Computed values

r2SCAN+rVV10 run on CaZn2As2 (P-3m1, No. 164), gap: HSE06, wavelength: 589, thickness: 500 finished: calculated Kane energy of the transition across the least direct gap = 0.00 eV
DFT (r2SCAN) run on Ba2IrTaO6 (Fm-3m, No. 225), gap: HSE06, wavelength: 589, thickness: 500 finished: calculated Kane energy of the transition across the least direct gap = 0.00 eV